First-principles data

Cs2Se [Pnma] | r2SCAN+rVV10 | mean Bader basin volume (Cs): 39.9 Å³ | mean Bader basin volume (Se): 48.5 Å³